Pb4C3Ge in Cm was studied in GGA-PBE, where its density of states within about 0.2 eV of the Fermi level equals 0.356 states/eV per atom.